We ran PBE on ZnPb4SSe4 (I4mm) and found that its volume is 28 Å3/atom.
We ran PBE0 on tetragonal CrMgK2F6 (I4/mmm, no. 139) (at p = 10 GPa) and found that its largest local spin magnetic moment μ_spin is 3.749 μ_B.
When tetragonal Cd3BeO4 (I-42m, no. 121) is calculated with PBEsol, the heat of formation is -1.4 eV/atom.
We ran PBEsol on trigonal TiO2 (P3221, no. 154) and found that its volumetric mass density is 2.242 g/cc, its average nearest-neighbor distance is 1.810 angstrom, its lattice parameter along the a axis is 5.714 angstrom, its length of lattice vector c is 6.277 angstrom and its minimum distance from Ti to any other atom is 1.810 angstrom. In the lab, TiO2 (rutile, P42/mnm) shows a density of 4260 kg/m³ (298 K).